First-principles data

Task: estimate the scalar-relativistic ωB97M-V result for an isolated pair of neutral Cl and Ni atoms (lowest electronic state found, relative to the separate atoms) (remark: not checked against measurements).
Answer: interatomic potential at 0.5 Å 911.2 eV, interatomic potential at 0.6 Å 511.3 eV, interatomic potential at 0.7 Å 278.2 eV, interatomic potential at 0.8 Å 156.8 eV, interatomic potential at 0.9 Å 92.77 eV and interatomic potential at 1 Å 57.13 eV

Task: estimate the scalar-relativistic MP2 result for an isolated neutral Li–Ba atom pair (state: lowest found, energy reference: free atoms) (remark: not checked against measurements).
Answer: interatomic potential at 0.35 Å 971.0 eV, interatomic potential at 0.4 Å 707.3 eV, interatomic potential at 0.45 Å 531.1 eV, interatomic potential at 0.6 Å 246.1 eV, interatomic potential at 0.7 Å 153.7 eV and interatomic potential at 0.8 Å 100.4 eV

Task: estimate the scalar-relativistic CCSD(T) result for an isolated neutral Li–C atom pair (state: lowest found, energy reference: free atoms) (remark: not checked against measurements).
Answer: interatomic potential at 0.05 Å 3907.0 eV, interatomic potential at 0.07 Å 2528.3 eV, interatomic potential at 0.1 Å 1550.6 eV, interatomic potential at 0.125 Å 1122.1 eV, interatomic potential at 0.15 Å 849.2 eV and interatomic potential at 0.2 Å 524.9 eV

Q: What does scalar-relativistic MP2 give for an isolated neutral Ar–Co atom pair (state: lowest found, energy reference: free atoms) (remark: not checked against measurements)?
A: The interatomic potential at 0.6 Å is 522.6 eV, the interatomic potential at 0.7 Å is 284.4 eV, the interatomic potential at 0.8 Å is 162.4 eV, the interatomic potential at 0.9 Å is 98.51 eV, the interatomic potential at 1 Å is 62.73 eV and the interatomic potential at 1.1 Å is 40.58 eV.

Task: estimate the scalar-relativistic MP2 result for an isolated neutral Al–Pd atom pair (state: lowest found, energy reference: free atoms) (remark: not checked against measurements).
Answer: interatomic potential at 0.5 Å 1133.3 eV, interatomic potential at 0.6 Å 645.7 eV, interatomic potential at 0.7 Å 390.8 eV, interatomic potential at 0.8 Å 245.3 eV, interatomic potential at 0.9 Å 155.5 eV and interatomic potential at 1 Å 97.02 eV

Task: estimate the scalar-relativistic ωB97M-V result for an isolated pair of neutral Kr and Tl atoms (lowest electronic state found, relative to the separate atoms) (remark: not checked against measurements; lacks spin-orbit coupling, which matters here).
Answer: interatomic potential at 1.1 Å 169.9 eV, interatomic potential at 1.2 Å 113.0 eV, interatomic potential at 1.3 Å 76.68 eV, interatomic potential at 1.4 Å 52.79 eV, interatomic potential at 1.5 Å 36.73 eV and interatomic potential at 1.6 Å 25.77 eV

Q: What does scalar-relativistic Hartree-Fock give for an isolated neutral Ag–Bi atom pair (state: lowest found, energy reference: free atoms) (remark: not checked against measurements)?
A: The interatomic potential at 0.4 Å is 8596.5 eV, the interatomic potential at 0.45 Å is 6022.5 eV, the interatomic potential at 0.5 Å is 4368.3 eV, the interatomic potential at 0.6 Å is 2466.8 eV, the interatomic potential at 0.7 Å is 1437.6 eV and the interatomic potential at 0.8 Å is 858.9 eV.

Q: What does scalar-relativistic MP2 give for an isolated neutral Zr–Xe atom pair (state: lowest found, energy reference: free atoms) (remark: not checked against measurements)?
A: The interatomic potential at 0.8 Å is 636.0 eV, the interatomic potential at 0.9 Å is 409.9 eV, the interatomic potential at 1 Å is 276.1 eV, the interatomic potential at 1.1 Å is 189.6 eV, the interatomic potential at 1.2 Å is 131.1 eV and the interatomic potential at 1.3 Å is 92.29 eV.

Task: estimate the scalar-relativistic LDA result for an isolated neutral Ti–La atom pair (state: lowest found, energy reference: free atoms) (remark: not checked against measurements).
Answer: interatomic potential at 0.3 Å 7808.1 eV, interatomic potential at 0.35 Å 5267.9 eV, interatomic potential at 0.4 Å 3712.9 eV, interatomic potential at 0.45 Å 2688.6 eV, interatomic potential at 0.5 Å 1946.8 eV and interatomic potential at 0.6 Å 1050.6 eV

Task: estimate the scalar-relativistic MP2 result for an isolated neutral N–Cr atom pair (state: lowest found, energy reference: free atoms) (remark: not checked against measurements).
Answer: interatomic potential at 1.4 Å -2.391 eV

Q: What does scalar-relativistic PBE0 give for an isolated neutral Mn–Pd atom pair (state: lowest found, energy reference: free atoms) (remark: not checked against measurements)?
A: The interatomic potential at 0.25 Å is 11647.2 eV, the interatomic potential at 0.3 Å is 7486.0 eV, the interatomic potential at 0.35 Å is 5027.0 eV, the interatomic potential at 0.4 Å is 3499.9 eV, the interatomic potential at 0.45 Å is 2506.3 eV and the interatomic potential at 0.5 Å is 1845.0 eV.

Task: estimate the scalar-relativistic CCSD(T) result for an isolated pair of neutral Mn and La atoms (lowest electronic state found, relative to the separate atoms) (remark: not checked against measurements; less sure, as one determinant describes the pair poorly).
Answer: interatomic potential at 1.8 Å 2.182 eV and interatomic potential at 2 Å 0.565 eV